Calculated properties

In2TeS, 2D sheet by HSEsol (remark: doubtful: it includes the strain energy of another functional's geometry) -> enthalpy of mixing from the two-dimensional end members InTe and InS of the same structure type 12.81 meV/atom